Computed values

crystal  space group  case  functional  remark  direct MPE electron capture cross section at room temperature (initial charge -2) [cm²]
4H-SiC  P6₃mc, #186  defect pair of a Si-site vacancy and substitutional P on the Si site (VSi–PSi), first defect on the hexagonal (h) and second on the cubic (k) Si site, net magnetic moment 1 μB when the charge is -2 and 0 μB when it is -3  HISS + one-dimensional multiphonon theory with HSE06 coupling  such values missed their lab check badly, and real capture can be far faster  1.9e-20